AgLa5 (#123), (110) biaxial strain, ε = +2%
functional: HSE12s
density of states within about 0.2 eV of the Fermi level: 1.433 states/eV per atom
energy relative to the unstrained cell: 3.524 meV/atom
mean in-plane stress, positive in tension: 0.773 GPa

ZrVCN (#109)
functional: r2SCAN
density of states within about 0.2 eV of the Fermi level: 0.568 states/eV per atom

HfSc2N (#71), (001) biaxial strain, ε = +1.2%
functional: PBEsol
density of states within about 0.2 eV of the Fermi level: 0.837 states/eV per atom
mean Fermi velocity: 2.755 10⁵ m/s
energy relative to the unstrained cell: 4.444 meV/atom
mean in-plane stress, positive in tension: 3.242 GPa

AuRb4I2Cl (#10)
functional: mTASK
remark: doubtful
hole mass (harmonic mean over directions): 3.497 m_e

Hg3MoN4 (Pmn21)
functional: HISS
calculated band gap: 1.73 eV

MnSrCs2Br6 (#164)
functional: MGGAC
net magnetic moment: 0.50 μB per atom

AgAuMg2 (#123)
functional: PET-OMAD-S (machine-learned potential)
shear modulus (Hill average): 30.33 GPa
Young's modulus (Hill average): 80.38 GPa
energy relative to the Fm-3m structure: 9.61 meV/atom
Poisson's ratio (Hill average): 0.325
longitudinal speed of sound in a polycrystal: 3.727 km/s
transverse speed of sound in a polycrystal: 1.897 km/s

InPt2Mg (#139), +3% (001) biaxial strain, out-of-plane dimension fixed
functional: HSE06
remark: without LO-TO splitting
highest zone-center phonon frequency: 256 cm⁻¹

AlMo2 (#194)
functional: SevenNet-l3i5 (machine-learned potential)
shear modulus (Hill average): 27.28 GPa
Young's modulus (Hill average): 78.29 GPa
elastic constant C11: 250.1 GPa
elastic constant C12: 184.1 GPa
elastic constant C13: 150.3 GPa
elastic constant C33: 334.4 GPa

Sc3O (P63/mcm)
functional: SevenNet-0 (machine-learned potential)
formation energy: -1.54 eV per atom

Cu2TaW (#187)
functional: PBEsol
remark: without LO-TO splitting
highest zone-center phonon frequency: 223 cm⁻¹

AlInMgO4 (#74)
functional: PBEsol
formation energy: -2.43 eV per atom

face-centered cubic Au, uniaxial strain ∥ [110]: +2%
functional: HSE06
density of states within about 0.2 eV of the Fermi level: 0.236 states/eV per atom
mean Fermi velocity: 16.27 10⁵ m/s

Nb2Cu4TlKS8 (#6), (100) biaxial strain, ε = -1%
functional: r2SCAN
longest distance from Nb to its first shell of neighbours: 2.332 Å
strain normal to the (100) plane: 0.365 %

RbBrF2 (#166)
functional: r2SCAN
calculated band gap: 3.41 eV

PtTeSe (#31)
functional: r2SCAN+SOC
density of states within about 0.2 eV of the Fermi level: 0.530 states/eV per atom